Calculated properties

| crystal | symmetry | system | method | absolute Seebeck coefficient S(T = 900 K) at doping level N = 1e+18 cm⁻³ [μV/K] | absolute Seebeck coefficient S(T = 900 K) at doping level N = 1e+19 cm⁻³ [μV/K] |
|---|---|---|---|---|---|
| hexagonal WAl5 | P6322 | free carriers (electrons) | HSE06 + spin-orbit coupling | -1 | -1 |